DFT results

We ran r²SCAN on FrK2AgAu2As2 in C2/m and found that its ρ is 6.711 g/cm^3, its average nearest-neighbor distance is 2.926 Å, its a-axis length is 10.55 Å, its b is 6.333 Å, its lattice constant c is 7.818 Å and its lattice angle β of the conventional cell is 115.5 deg. When Pb3CdS4 in R-3m is calculated with GGA-PBEsol, the ρ is 7.436 g/cm^3, the average nearest-neighbor distance is 2.863 Å, the a-axis length is 4.085 Å, the lattice constant c is 39.96 Å and the average distance from the S site to its 6 nearest neighbors is 2.890 Å. When ordered Ge0.5Sn0.5Te in P4/mmm is calculated with r²SCAN, the ρ is 6.276 g/cm^3, the average nearest-neighbor distance is 3.091 Å, the a-axis length is 4.372 Å, the lattice constant c is 6.182 Å and the average distance from the Ge site to its 6 nearest neighbors is 3.091 Å. We ran GGA-PBEsol on WPt7 in Fm-3m and found that its ρ is 21.37 g/cm^3, its average nearest-neighbor distance is 2.771 Å, its a-axis length is 7.839 Å and its average distance from the Pt site to its 12 nearest neighbors is 2.771 Å. We ran r²SCAN on Ni2HfGe2 in I4/mmm and found that its ρ is 10.17 g/cm^3, its average nearest-neighbor distance is 2.428 Å, its a-axis length is 3.807 Å, its lattice constant c is 9.937 Å and its average distance from the Ni site to its 4 nearest neighbors is 2.299 Å. When Ba3ZnAs2O in P4/mmm is calculated with HSE, the ρ is 4.567 g/cm^3, the average nearest-neighbor distance is 2.520 Å, the a-axis length is 4.673 Å, the lattice constant c is 10.71 Å and the mean first-shell distance at the As site is 2.296 Å. When ordered Ge0.5Si3.5C in Cm is calculated with r²SCAN, the ρ is 3.027 g/cm^3, the average nearest-neighbor distance is 2.098 Å, the a-axis length is 11.74 Å, the b is 3.560 Å, the lattice constant c is 8.789 Å and the lattice angle β of the conventional cell is 118.8 deg. When Re3MoS4Te4 in R3m is calculated with r²SCAN, the ρ is 8.173 g/cm^3, the average nearest-neighbor distance is 2.497 Å, the a-axis length is 7.141 Å, the lattice constant c is 17.85 Å and the average distance from the Mo site to its 6 nearest neighbors is 2.566 Å. When UNi6Ge6 in P6/mmm is calculated with GGA-PBEsol, the ρ is 9.643 g/cm^3, the average nearest-neighbor distance is 2.468 Å, the a-axis length is 5.094 Å, the lattice constant c is 7.863 Å and the average distance from the Ni site to its 10 nearest neighbors is 2.532 Å. We ran r²SCAN on NiAl2Cu5 in Pmmm and found that its ρ is 7.451 g/cm^3, its average nearest-neighbor distance is 2.533 Å, its a-axis length is 2.696 Å, its b is 5.140 Å, its lattice constant c is 6.920 Å and its average distance from the Al site to its 12 nearest neighbors is 2.573 Å. When ordered Hf0.5Ti0.5Zr2Sn2 in P4/m is calculated with r²SCAN, the ρ is 7.968 g/cm^3, the average nearest-neighbor distance is 2.880 Å, the a-axis length is 7.512 Å and the average distance from the Sn site to its 9 nearest neighbors is 2.952 Å. We ran r²SCAN on AgCuHgGeSe4 in Ama2 and found that its ρ is 6.277 g/cm^3, its average nearest-neighbor distance is 2.445 Å, its a-axis length is 8.645 Å, its b is 8.260 Å and its lattice constant c is 11.27 Å.